Computed values

* CsLiMnCl4 (P21/m): r²SCAN+U+rVV10 V/N 27.3 Å3/atom